DFT results

| Compound | Space group | Functional | Calculated E_g [eV] |
|---|---|---|---|
| FePtInO5 (iron platinum indium oxide) | R3m, No. 160 | r2SCAN+U | 1.20 |